free-standing (100) slab of antipolar orthorhombic (Pbca) HfO2 with 6 cation layers, HF adsorbed on both surfaces at 1 per 26 Å² each, indexed to lattice parameters 10.0, 5.2 and 5.0 Å by HSE06 on r2SCAN+rVV10 geometries (remark: not checked against measurements; sensitive to the arrangement of H) => abs. face-to-face vacuum-level offset 0.00 eV, ionization potential change ΔI compared with the bare slab (bulk valence band top to vacuum level, both faces averaged) 0.49 eV
freestanding (110)-oriented Hf0.5Zr0.5O2 thin film 8 cation layers thick, cut from the ferroelectric orthorhombic Pca2_1 phase, spontaneous polarization along c, Hf/Zr/Hf/Zr plane sequence, top and bottom surfaces each with 3 HCl added per 37 Å² by r2SCAN on r2SCAN+rVV10 geometries (remark: not checked against measurements; sensitive to the arrangement of H) => abs. face-to-face vacuum-level offset 0.01 eV
free-standing (100) slab of tetragonal (P42/nmc) ZrO2 with 8 cation layers, NH3 adsorbed on both surfaces at 1 per 37 Å² each, indexed to lattice parameters 3.6, 3.6 and 5.2 Å by LDA on r2SCAN+rVV10 geometries (remark: not checked against measurements; it may have no barrier to the lower form; sensitive to the arrangement of H; only metastable) => abs. face-to-face vacuum-level offset 0.88 eV
free-standing rutile (P42/mnm) TiO2(110) slab with 4 cation layers, (2×1) surface cell of 38 Å², 4 HF adsorbed per side by PBEsol on r2SCAN+rVV10 geometries (remark: not checked against measurements; some molecules are loosely bound and turn easily; sensitive to the arrangement of H) => abs. face-to-face vacuum-level offset 0.00 eV